Calculated properties

| Crystal | System | Method | Remark | Quadrupole coupling C_Q of ¹⁷O [MHz] |
|---|---|---|---|---|
| non-crystalline In-Ga oxide of metal composition In:Ga = 1:2 | O atom (bonded to 1 In and 2 Ga at 1.86 to 2.09 Å) (the lower in coupling of 2 such), non-defective cell, melt-quench realization 8 | r2SCAN with semicore states | such values missed their lab check; a learned potential made the glass | 2.18 |